{"formula": "monoclinic C₁₂H₁₂O₄", "sg": "C2/m", "case": "pressurized to 4.5 GPa", "xc": "v2-sregTM", "remark": "doubtful", "reciprocal of the direction-averaged inverse hole effective mass [mₑ]": 1.427}
{"formula": "trigonal ZnSnBeSe₃", "sg": "P3m1", "xc": "DFT (PBEsol)", "reciprocal of the direction-averaged inverse hole effective mass [mₑ]": 0.408}